Simulation summary

Q: What does r²SCAN+D3(BJ) give for Sc4SbAs3Se8Te4 in R3m, #160?
A: The mean atomic volume is 25 A^3/atom.

Q: What does AM05 give for Al3As2Sb in Imm2, #44?
A: The mean atomic volume is 25 A^3/atom.